DFT results

## rhombohedral ZrBr (space group R3̄m), ultrathin sheet, 2-layer
DFT-PBEsol results
remark: doubtful
E_vac − EF: 3.5 eV